Simulation summary

formula & case & theory & remark & Ga 2p3/2 binding energy (referenced to the vacuum level of the adsorbate-free surface, calibrated to one measured line) [eV] \\
\hline
clean β-Ga$_2$O$_3$(010) surface & surface Ga atom (bonded to 3 O, and to Cl of the adsorbate; 0.1 Å above the adsorbate-free surface's top heavy atom; one of 2 alike) beside the adsorbed product of the step TiCl4 → TiCl3* + Cl*, θ = 0.73 nm⁻² & HSE06 ΔSCF on r2SCAN+rVV10 geometries & its lab check passed, but had no case like this; the surface is metastable, as it has a lower form; its calibration, in a metal, may not carry over; the product may have lower forms & 1123.28 \\